Computed values

Crystal; Symmetry; Functional; Mean Bader basin volume V_Bader of Ca [Å^3]; Mean Bader basin volume V_Bader of Ga [Å^3]; Mean Bader basin volume V_Bader of Ge [Å^3]
calcium gallium germanide (Ca₂GaGe); P2₁/m; DFT-r2SCAN; 15.6; 33.6; 36.7